* the reaction Al(CH3)* → Al* + CH3* on Rh(111): harmonic transition-state theory on r2SCAN+rVV10//rev-vdW-DF2 (remark: the same calculation in rev-vdW-DF2 missed its lab check on barriers; the slab's lower magnetic state isn't used) log10 of the forward rate constant in s⁻¹ (200 °C) 1.7, log10 of the forward rate constant in s⁻¹ (300 °C) 3.4, log10 of the forward rate constant in s⁻¹ (400 °C) 4.6, log10 of the backward rate constant in s⁻¹ (300 °C, per site at unit coverages) 8.8
* surface reaction CH3CCH_ads → CH3CC_ads + H_ads on single-crystal Co(0001): harmonic transition-state theory on optB88-vdW//rev-vdW-DF2 (remark: the same calculation in rev-vdW-DF2 missed its lab check on barriers) log10 of the forward rate constant in s⁻¹ (200 °C) 4.8, log10 of the forward rate constant in s⁻¹ (300 °C) 6.3, log10 of the forward rate constant in s⁻¹ (400 °C) 7.4, log10 of the backward rate constant in s⁻¹ (300 °C, per site at unit coverages) 7.6, log10 of the reaction probability per collision from the gas (300 °C) 0.0
* reaction Ru(Me-amd)2(CO)2* + O* → Ru(Me-amd)2(CO)* + CO2* on Ru(10-11), Me-amd: N,N'-dimethylacetamidinate: harmonic transition-state theory on optB88-vdW//rev-vdW-DF2 (remark: the same calculation in rev-vdW-DF2 missed its lab check on barriers; only an estimate, as no saddle converged) log10 of the forward rate constant in s⁻¹ (200 °C, per site at unit coverages) -4.4, log10 of the forward rate constant in s⁻¹ (300 °C, per site at unit coverages) -1.4, log10 of the forward rate constant in s⁻¹ (400 °C, per site at unit coverages) 0.8, log10 of the backward rate constant in s⁻¹ (300 °C, per site at unit coverages) 3.1
* Ti(C2H4)Br3* dissociation to TiBr3* + C2H4* on Al3Ti(110)-Al: harmonic transition-state theory on optB88-vdW//rev-vdW-DF2 (remark: the same calculation in rev-vdW-DF2 missed its lab check on barriers) log10 of the forward rate constant in s⁻¹ (200 °C) 8.1, log10 of the forward rate constant in s⁻¹ (300 °C) 9.1, log10 of the forward rate constant in s⁻¹ (400 °C) 9.7
* reaction Ru(EtCp)2* → Ru(EtCp)* + (EtCp)* on Ru/Si-terminated CsCl-type RuSi(110): harmonic transition-state theory on r2SCAN+rVV10//rev-vdW-DF2 (remark: the same calculation in rev-vdW-DF2 missed its lab check on barriers; the saddle is mainly another motion than the bond's breaking) log10 of the forward rate constant in s⁻¹ (200 °C) -8.3, log10 of the forward rate constant in s⁻¹ (300 °C) -4.5, log10 of the forward rate constant in s⁻¹ (400 °C) -1.9, log10 of the backward rate constant in s⁻¹ (300 °C, per site at unit coverages) -12.3, log10 of the reaction probability per collision from the gas (300 °C) -13.0
* splitting of surface-bound MoO2(NH)Br into surface-bound MoO2NBr and one hydrogen adatom on the (001) face of beta-Mo2N terminated by molybdenum and nitrogen: harmonic transition-state theory on r2SCAN+rVV10//rev-vdW-DF2 (remark: the same calculation in rev-vdW-DF2 missed its lab check on barriers; the program warned about an electronic state) log10 of the forward rate constant in s⁻¹ (200 °C) -3.7, log10 of the forward rate constant in s⁻¹ (300 °C) -0.7, log10 of the forward rate constant in s⁻¹ (400 °C) 1.4
* reaction Mo((CH3)3CN)2(N(CH3)2)2* → Mo(CH3C(CH2)(CH3)N)((CH3)3CN)(N(CH3)2)2* + H* on Mo(110) precovered with 4.6 H per nm², surface cell area 1.75 nm²: harmonic transition-state theory on rev-vdW-DF2 (remark: this method missed its lab check on clean surfaces' barriers; may be too fast, as any rise to the separated fragments isn't counted) log10 of the forward rate constant in s⁻¹ (200 °C) 5.8, log10 of the forward rate constant in s⁻¹ (300 °C) 7.0, log10 of the forward rate constant in s⁻¹ (400 °C) 7.9, log10 of the reaction probability per collision from the gas (300 °C, if the layer doesn't block it) 0.0
* MoSi2(10-11) surface reaction CHNH2* → CHNH* + H* (hexagonal crystal structure, Si-terminated slab): harmonic transition-state theory on r2SCAN+rVV10//rev-vdW-DF2 (remark: the same calculation in rev-vdW-DF2 missed its lab check on barriers) log10 of the forward rate constant in s⁻¹ (200 °C) 4.4, log10 of the forward rate constant in s⁻¹ (300 °C) 5.9, log10 of the forward rate constant in s⁻¹ (400 °C) 7.0, log10 of the backward rate constant in s⁻¹ (300 °C, per site at unit coverages) -0.9
* the reaction CH3CH(CH3)O* → CH3C(CH3)O* + H* on W(110): harmonic transition-state theory on rev-vdW-DF2 (remark: this method missed its lab check on barriers) log10 of the forward rate constant in s⁻¹ (200 °C) 5.5, log10 of the forward rate constant in s⁻¹ (300 °C) 6.8, log10 of the forward rate constant in s⁻¹ (400 °C) 7.7, log10 of the backward rate constant in s⁻¹ (300 °C, per site at unit coverages) 4.6
* elementary step *Al(N(CH3)2)Cl → *Al(N(CH3)2) + *Cl on the Al termination of γ-TiAl(110): harmonic transition-state theory on RPBE//rev-vdW-DF2 log10 of the forward rate constant in s⁻¹ (200 °C) 3.9, log10 of the forward rate constant in s⁻¹ (300 °C) 5.5, log10 of the forward rate constant in s⁻¹ (400 °C) 6.5, log10 of the backward rate constant in s⁻¹ (300 °C, per site at unit coverages) 12.7
* surface reaction CH3NHCH* → CH3NHC* + H* on the Ni-terminated δ-Ni2Si(100) surface (axes b < a < c): harmonic transition-state theory on rev-vdW-DF2 (remark: this method missed its lab check on barriers) log10 of the forward rate constant in s⁻¹ (200 °C) 7.5, log10 of the forward rate constant in s⁻¹ (300 °C) 8.6, log10 of the forward rate constant in s⁻¹ (400 °C) 9.5, log10 of the backward rate constant in s⁻¹ (300 °C, per site at unit coverages) 10.5
* CH3CCH3* → CH3CCH2* + H* on Ni/Si-terminated NiSi(111): harmonic transition-state theory on optB88-vdW//rev-vdW-DF2 (remark: the same calculation in rev-vdW-DF2 missed its lab check on barriers) log10 of the forward rate constant in s⁻¹ (200 °C) 5.4, log10 of the forward rate constant in s⁻¹ (300 °C) 6.8, log10 of the forward rate constant in s⁻¹ (400 °C) 7.9, log10 of the backward rate constant in s⁻¹ (300 °C, per site at unit coverages) -2.0
* SiF3I* → SiF2I* + F* on the Si/Ti-terminated C54-TiSi2(131) surface (lattice parameters a < b < c): harmonic transition-state theory on RPBE//rev-vdW-DF2 (remark: DFT didn't follow the whole path) log10 of the forward rate constant in s⁻¹ (200 °C) 7.7, log10 of the forward rate constant in s⁻¹ (300 °C) 8.5, log10 of the forward rate constant in s⁻¹ (400 °C) 9.0, log10 of the backward rate constant in s⁻¹ (300 °C, per site at unit coverages) -7.1, log10 of the reaction probability per collision from the gas (300 °C) -8.1
* IrF5* → IrF4* + F* on Al/Ir-terminated IrAl(110): harmonic transition-state theory on optB88-vdW//rev-vdW-DF2 (remark: the same calculation in rev-vdW-DF2 missed its lab check on barriers) log10 of the forward rate constant in s⁻¹ (200 °C) 9.8, log10 of the forward rate constant in s⁻¹ (300 °C) 10.4, log10 of the forward rate constant in s⁻¹ (400 °C) 10.8, log10 of the backward rate constant in s⁻¹ (300 °C, per site at unit coverages) -1.2
* H loss from CH3CCH* to give CH2CCH* and H* on the N-terminated (10-11) facet of epsilon-TaN: harmonic transition-state theory on RPBE//rev-vdW-DF2 log10 of the forward rate constant in s⁻¹ (200 °C) 9.0, log10 of the forward rate constant in s⁻¹ (300 °C) 9.7, log10 of the forward rate constant in s⁻¹ (400 °C) 10.2, log10 of the backward rate constant in s⁻¹ (300 °C, per site at unit coverages) 2.9, log10 of the reaction probability per collision from the gas (300 °C) 0.0
* the reaction Ni(CH3CH(CH3)NCHCNCH(CH3)CH3)(iPr-dad)* → Ni(iPr-dad)* + CH3CH(CH3)NCHCNCH(CH3)CH3* on Si-terminated NiSi2(111), iPr-dad: 1,4-diisopropyl-1,4-diazabutadiene: harmonic transition-state theory on optB88-vdW//rev-vdW-DF2 (remark: the same calculation in rev-vdW-DF2 missed its lab check on barriers) log10 of the forward rate constant in s⁻¹ (200 °C) 2.5, log10 of the forward rate constant in s⁻¹ (300 °C) 4.3, log10 of the forward rate constant in s⁻¹ (400 °C) 5.5, log10 of the backward rate constant in s⁻¹ (300 °C, per site at unit coverages) 0.7
* reaction TaCp(CO)4* → Ta(cyclo[CCHCHCHCH])(CO)4* + H* on Al-terminated Al3Ta(110): harmonic transition-state theory on r2SCAN+rVV10//rev-vdW-DF2 (remark: the same calculation in rev-vdW-DF2 missed its lab check on barriers) log10 of the forward rate constant in s⁻¹ (200 °C) -1.8, log10 of the forward rate constant in s⁻¹ (300 °C) 1.0, log10 of the forward rate constant in s⁻¹ (400 °C) 2.9, log10 of the backward rate constant in s⁻¹ (300 °C, per site at unit coverages) -2.0, log10 of the reaction probability per collision from the gas (300 °C) -9.6
* SiBrCH3* dissociation to CH3* + SiBr* on NbSi2(10-12)-Si: harmonic transition-state theory on optB88-vdW//rev-vdW-DF2 (remark: the same calculation in rev-vdW-DF2 missed its lab check on barriers) log10 of the forward rate constant in s⁻¹ (200 °C) -0.1, log10 of the forward rate constant in s⁻¹ (300 °C) 2.1, log10 of the forward rate constant in s⁻¹ (400 °C) 3.6, log10 of the backward rate constant in s⁻¹ (300 °C, per site at unit coverages) -1.3
* the reaction AlH(Me-amd)* → Al(Me-amd)* + H* on Al/Rh-terminated RhAl(110), Me-amd: N,N'-dimethylacetamidinate: harmonic transition-state theory on optB88-vdW//rev-vdW-DF2 (remark: the same calculation in rev-vdW-DF2 missed its lab check on barriers) log10 of the forward rate constant in s⁻¹ (200 °C) 12.8, log10 of the forward rate constant in s⁻¹ (300 °C) 12.9, log10 of the forward rate constant in s⁻¹ (400 °C) 12.9, log10 of the backward rate constant in s⁻¹ (300 °C, per site at unit coverages) 12.6
* the reaction Ni(EtCp)* → Ni* + (EtCp)* on Al/Ni-terminated NiAl(110): harmonic transition-state theory on r2SCAN+rVV10//rev-vdW-DF2 (remark: the same calculation in rev-vdW-DF2 missed its lab check on barriers) log10 of the forward rate constant in s⁻¹ (200 °C) -7.2, log10 of the forward rate constant in s⁻¹ (300 °C) -3.7, log10 of the forward rate constant in s⁻¹ (400 °C) -1.2, log10 of the backward rate constant in s⁻¹ (300 °C, per site at unit coverages) 9.7
* hydrogen abstraction from N2H4* by iPr-amd* yielding NH2NH* and HiPr-amd* on the (111) surface of copper, HiPr-amd: N,N'-diisopropylacetamidine, iPr-amd: N,N'-diisopropylacetamidinate: harmonic transition-state theory on rev-vdW-DF2 (remark: this method missed its lab check on barriers) log10 of the forward rate constant in s⁻¹ (200 °C, per site at unit coverages) 6.5, log10 of the forward rate constant in s⁻¹ (300 °C, per site at unit coverages) 7.3, log10 of the forward rate constant in s⁻¹ (400 °C, per site at unit coverages) 7.9, log10 of the backward rate constant in s⁻¹ (300 °C, per site at unit coverages) 7.3
* dissociation of adsorbed O2 into 2 adsorbed O atoms on Ir(211): harmonic transition-state theory on optB88-vdW//rev-vdW-DF2 (remark: the same calculation in rev-vdW-DF2 missed its lab check on barriers; it probably has a faster way to split) log10 of the forward rate constant in s⁻¹ (200 °C) 13.0, log10 of the forward rate constant in s⁻¹ (300 °C) 13.1, log10 of the forward rate constant in s⁻¹ (400 °C) 13.1, log10 of the backward rate constant in s⁻¹ (300 °C, per site at unit coverages) -10.5, log10 of the reaction probability per collision from the gas (300 °C) 0.0
* decomposition SiCl3I* → SiCl3* + I* over Si-terminated IrSi(011), indexed with b < a < c: harmonic transition-state theory on rev-vdW-DF2 (remark: this method missed its lab check on barriers) log10 of the forward rate constant in s⁻¹ (200 °C) 9.9, log10 of the forward rate constant in s⁻¹ (300 °C) 10.4, log10 of the forward rate constant in s⁻¹ (400 °C) 10.8, log10 of the backward rate constant in s⁻¹ (300 °C, per site at unit coverages) -4.5, log10 of the reaction probability per collision from the gas (300 °C) -1.1
* reaction Al(iPr-amd)(CH3)2* → Al(iPr-amd)(CH3)* + CH3* on Al/Co-terminated CoAl(110), iPr-amd: N,N'-diisopropylacetamidinate: harmonic transition-state theory on r2SCAN+rVV10//rev-vdW-DF2 (remark: the same calculation in rev-vdW-DF2 missed its lab check on barriers; the slab's lower magnetic state isn't used) log10 of the forward rate constant in s⁻¹ (200 °C) 13.0, log10 of the forward rate constant in s⁻¹ (300 °C) 13.1, log10 of the forward rate constant in s⁻¹ (400 °C) 13.1, log10 of the backward rate constant in s⁻¹ (300 °C, per site at unit coverages) 3.7, log10 of the reaction probability per collision from the gas (300 °C) 0.0